PBEsol gives tetragonal Ba4BiAsSb2O12 (space group I4/mmm) (remark: doubtful: the cell and its end members may not have kept one structure) an alloy formation enthalpy from the P4/mmm parent compounds Ba2BiSbO6 and Ba2AsSbO6 of -39.10 meV atom⁻¹.